First-principles data

[DFT-PBEsol] Ir4Ni in R-3m: elastic constant C33 = 646.6 GPa, elastic constant C44 = 177.5 GPa, Poisson's ratio (Hill average) = 0.259, longitudinal speed of sound in a polycrystal = 5.516 km/s, transverse speed of sound in a polycrystal = 3.144 km/s, elastic Debye temperature = 437.6 K
[DFT-r2SCAN] GeBi2Te4 in #166, substitutional Re impurity at the Bi site, 1 in 8: net spin moment of the cell = 2 μB, largest spin moment on one atom = 1.346 μB
[DFT-PBEsol] Ga2Al6P6BiSb in #8: density of states within about 0.4 eV of the Fermi level = 0.133 states/eV per atom, energy of mixing from GaAl3P3Sb and GaAl3P3Bi in the P3m1 structure = 0.728 meV/atom
[HISS] delta-Ni2Al3: density of states within about 0.4 eV of the Fermi level = 0.201 states/eV per atom
[HSEsol] MnFeSi in P-62m, (10-10) surface, 21.8 Å film (remark: doubtful: it includes the strain energy of another functional's geometry): surface energy = 2.2 J/m2
[SevenNet-0 (machine-learned potential)] PbIn2CaBr6 in #146: bulk modulus = 22 GPa
[vdW-DF2] SrAu6Si in R-3m, (10-10) surface, 7.7 Å film: work function = 4.3 eV
[MACE-MPA-0 (machine-learned potential)] ordered In0.4Ga0.6As0.4Sb0.6 in #44: formation energy = -0.2 eV/atom
[MACE-MPA-0 (machine-learned potential)] InGa3Al2N6 in Pmm2, O substituting for N (site 2 of 4), 1 in 12: substitution energy = -2.3 eV
[DFT (LDA)] SnSi10C in Pm, Ga substituting for Si (site 10 of 10), 1 in 40: calculated gap between filled and empty levels = 0.000 eV
[r2SCANh] Cr2Si2O7 in #12, neutral missing O atom (site 3 of 3), 33-atom cell (remark: not the ground state): calculated widest gap near the Fermi level = 2.603 eV, calculated gap between filled and empty levels = 2.603 eV, net spin moment of the cell = 18 μB, largest spin moment on one atom = 2.825 μB
[DFT-PBEsol] LuScB2O6 in R-3, neutral O vacancy, 40-atom cell, from the pure elements: formation energy = 6.6 eV
[DFT-HSE06] AlGa5N3Sb3 in #8, (010) face, 11.1 Å film: ionization energy = 5.1 eV
[GAM] Al4ZnIr5 in #123, (101) face, 11.7 Å film: density of states within about 0.2 eV of the Fermi level = 0.344 states/eV per atom
[PET-OMat-S (machine-learned potential)] L12 Pd3Ti in #221, substitutional Zn impurity at the Pd site, 1 in 24: substitution energy = 0.7 eV
[DFT-HSE06] Ag2AuSiSe4 in #121, substitutional Sb impurity at the Si site, 1 in 4: substitution energy = 0.8 eV
[DFT-HSE06] ZnAs2 in #98: calculated widest gap near the Fermi level = 1.086 eV, calculated gap between filled and empty levels = 1.086 eV; vs lab value: ZnAs2 (P21/c): band gap 0.9 eV (298 K)
[HSE06+D3] Nb2TaSe6H3 in #8: mean distance from Ta to its 3 nearest neighbours = 1.965 Å, mean distance from Nb to its 3 nearest neighbours = 1.954 Å
[r2SCAN+D3(BJ)] ZrP2O6F2 in #147, neutral missing F atom, 33-atom cell, from the pure elements: formation energy = 5.4 eV
[DFT (LDA)] Al4Pt4Ba, slab model of the (101) surface, about 8 Å thick (on the ordered crystal's own axes), with Ga for the outermost Al: work function = 4.6 eV
[rev-vdW-DF2] Pd6LaSi4 in #187, substitutional Ga impurity at the Si site (9-fold site), 1 in 12 (remark: doubtful: it includes the strain energy of another functional's geometry): substitution energy = -0.2 eV
[DFT (LDA)] Ti3Zn2O in P4132, Cu substituting for Zn, 1 in 8: density of states within about 0.4 eV of the Fermi level = 0.859 states/eV per atom
[DFT (LDA)] Ga6PAs4Sb in #8, neutral As-on-Ga antisite (site 6 of 6), 36-atom cell, from the pure elements: formation energy = 1.9 eV
[HLE16] HgBa2AsSb in #11, (010) face, 7.1 Å film: ionization energy = 4.0 eV
[DFT-r2SCAN] Al6AgCa in #123, substitutional Pb impurity at the Al site (4-fold site), 1 in 24: substitution energy = 1.0 eV
[DFT-PBEsol] Ga2Pd4ScMg in #166, neutral Sc-on-Pd antisite (next to 4 Ga, 3 Mg and 1 Sc), 32-atom cell, from the pure elements (remark: doubtful): formation energy = 1.0 eV
[r2SCAN+D3(BJ)-ATM] Ca2AlF8 in C2/m, (100) surface, 4.4 Å film: work function = 7.1 eV
[rev-vdW-DF2] 16H polytype of CdI2 in P63mc, sheet, 2 layers: ionization energy = 6.5 eV
[optB86b-vdW] ordered Ga0.6Al0.4P in #5, substitutional Si impurity at the P site (site 3 of 3), 1 in 15 (remark: doubtful: it includes the strain energy of another functional's geometry): substitution energy = 2.1 eV
[vdW-DF3-opt1] PdPt3CaB in #191, substitutional Sr impurity at the Ca site (18-fold site), 16.7% Sr: density of states within about 0.4 eV of the Fermi level = 0.435 states/eV per atom
[rev-vdW-DF2] IrP2 in P21/c, (010) surface, 14.5 Å film: work function = 5.3 eV
[r2SCAN+SOC] Zr5HfN5 in #2, substitutional Mo impurity at the Zr site (site 3 of 3), 1 in 15 (remark: doubtful: it includes the strain energy of another functional's geometry): substitution energy = 2.6 eV